Calculated properties

r²SCAN gives scandium trialuminide (Al3Sc) [Pm-3m] (L12 phase, under P = −2 GPa, tensile loading along [100], remaining stress components relaxed, stress and strain referred to the hydrostatic state) (remark: past the first instability in r2SCAN) a σ_true (tension, ε = 12.5%) of 13.8 GPa, a σ_true (tension, ε = 15%) of 14.6 GPa, a σ_true (tension, ε = 17.5%) of 15.2 GPa, a σ_true (tension, ε = 20%) of 16.0 GPa, a σ_true (tension, ε = 22.5%) of 16.7 GPa and a σ_true (tension, ε = 25%) of 17.2 GPa. RPBE gives rhodium (Rh) [Fm-3m] (uniaxial strain ⊥ (110), zero transverse strain) a σ_true (tension, ε = 1.2%) of 5.08 GPa, a σ_true (tension, ε = 3%) of 11.5 GPa, a σ_true (tension, ε = 6%) of 19.5 GPa and a σ_true (tension, ε = 9%) of 24.6 GPa. GGA-PBEsol predicts that FeAl [Pm-3m] (in tension along [110], other stresses relaxed) (remark: past the first instability in r2SCAN) has a σ_true (tension, ε = 7.5%) of 19.5 GPa, a σ_true (tension, ε = 10%) of 24.3 GPa, a σ_true (tension, ε = 12.5%) of 28.3 GPa, a σ_true (tension, ε = 15%) of 31.6 GPa, a σ_true (tension, ε = 17.5%) of 34.2 GPa and a σ_true (tension, ε = 20%) of 36.1 GPa. r²SCAN predicts that IrAl3 [P63/mmc] (structure type Na3As, tensile axis ∥ [2-1-10], other σij = 0) (remark: past the first instability in r2SCAN) has a σ_true (tension, ε = 20%) of 22.8 GPa, a σ_true (tension, ε = 22.5%) of 22.8 GPa, a σ_true (tension, ε = 25%) of 22.6 GPa and a σ_true (tension, ε = 27.5%) of 22.2 GPa. GGA-PBEsol predicts that zirconium nitride (ZrN) [Fm-3m] (under uniaxial tension along [221], all other stress components relaxed) has a σ_true (tension, ε = 30%) of 52.7 GPa, a σ_true (tension, ε = 32.5%) of 52.8 GPa, a σ_true (tension, ε = 35%) of 52.2 GPa and a σ_true (tension, ε = 37.5%) of 51.4 GPa. r²SCAN gives tantalum nitride (TaN) [P-62m] (ε phase, tension parallel to [0001] under uniaxial-stress conditions) (remark: past the first instability in r2SCAN) a σ_true (tension, ε = 20%) of 67.1 GPa, a σ_true (tension, ε = 22.5%) of 70.9 GPa, a σ_true (tension, ε = 25%) of 74.1 GPa, a σ_true (tension, ε = 27.5%) of 76.7 GPa, a σ_true (tension, ε = 30%) of 78.6 GPa and a σ_true (tension, ε = 32.5%) of 79.5 GPa. GGA-PBEsol predicts that ordered Al-for-Ge substitution (1 per 16 Ge sites) in germanium (Ge) [Fd-3m] (charge-neutral Ge15Al cell with F-43m symmetry, under [111] uniaxial tensile stress, remaining stresses zero) has a σ_true (tension, ε = 15%) of 13.1 GPa, a σ_true (tension, ε = 16.2%) of 13.4 GPa, a σ_true (tension, ε = 17.5%) of 13.7 GPa, a σ_true (tension, ε = 20%) of 13.5 GPa and a σ_true (tension, ε = 22.5%) of 13.1 GPa. r²SCAN predicts that aluminum phosphide (AlP) [F-43m] (under uniaxial tension along [100], all other stress components relaxed) has a σ_true (tension, ε = 1%) of 0.96 GPa, a σ_true (tension, ε = 2.5%) of 2.48 GPa, a σ_true (tension, ε = 5%) of 5.18 GPa, a σ_true (tension, ε = 7.5%) of 8.08 GPa, a σ_true (tension, ε = 10%) of 11.1 GPa and a σ_true (tension, ε = 12.5%) of 14.2 GPa. RPBE predicts that trimolybdenum silicide (Mo3Si) [Pm-3n] (structure type Cr3Si, tensile axis ∥ [100], other σij = 0) (remark: past the first instability in r2SCAN) has a σ_true (tension, ε = 35%) of 35.9 GPa and a σ_true (tension, ε = 37.5%) of 35.3 GPa. RPBE gives ordered Si-for-P substitution (1 per 8 P sites) in indium phosphide (InP) [F-43m] (charge-neutral In8P7Si cell with F-43m symmetry, under [111] uniaxial tensile stress, remaining stresses zero) a σ_true (tension, ε = 15%) of 8.98 GPa, a σ_true (tension, ε = 16.2%) of 8.95 GPa and a σ_true (tension, ε = 17.5%) of 8.67 GPa. GGA-PBEsol gives silicon carbide (SiC) [F-43m] (under uniaxial tension along [211], all other stress components relaxed) a σ_true (tension, ε = 1%) of 4.52 GPa, a σ_true (tension, ε = 2.5%) of 11.1 GPa, a σ_true (tension, ε = 5%) of 21.3 GPa, a σ_true (tension, ε = 7.5%) of 30.5 GPa, a σ_true (tension, ε = 10%) of 38.4 GPa and a σ_true (tension, ε = 12.5%) of 44.7 GPa. GGA-PBEsol predicts that CuZn [Pm-3m] (under uniaxial tension along [100], all other stress components relaxed) (remark: so low a stress is rough, and there may be a later peak) has a σ_true (tension, ε = 5%) of 0.52 GPa and a σ_true (tension, ε = 7.5%) of 0.14 GPa. RPBE gives RhAl [Pm-3m] (in tension along [100], other stresses relaxed) (remark: past the first instability in r2SCAN) a σ_true (tension, ε = 42.5%) of 35.2 GPa, a σ_true (tension, ε = 45%) of 36.5 GPa, a σ_true (tension, ε = 47.5%) of 37.3 GPa, a σ_true (tension, ε = 50%) of 37.9 GPa, a σ_true (tension, ε = 52.5%) of 38.2 GPa and a σ_true (tension, ε = 55%) of 38.3 GPa. GGA-PBEsol predicts that zirconia (ZrO2) [P42/nmc] (tetragonal polymorph, stretched along [100] under uniaxial stress) has a σ_true (tension, ε = 1%) of 2.28 GPa. RPBE predicts that zinc telluride (ZnTe) [F-43m] (under uniaxial tension along [110], all other stress components relaxed) has a σ_true (tension, ε = 1%) of 0.55 GPa, a σ_true (tension, ε = 2.5%) of 1.31 GPa, a σ_true (tension, ε = 5%) of 2.47 GPa, a σ_true (tension, ε = 7.5%) of 3.43 GPa, a σ_true (tension, ε = 10%) of 4.22 GPa and a σ_true (tension, ε = 12.5%) of 4.85 GPa. RPBE predicts that titanium trialuminide (TiAl3) [I4/mmm] (D0₂₂, ideal tension in [100], relaxed transverse and shear stresses) has a σ_true (tension, ε = 1%) of 1.49 GPa, a σ_true (tension, ε = 2.5%) of 3.68 GPa, a σ_true (tension, ε = 5%) of 7.25 GPa, a σ_true (tension, ε = 7.5%) of 10.6 GPa, a σ_true (tension, ε = 10%) of 13.6 GPa and a σ_true (tension, ε = 12.5%) of 15.9 GPa.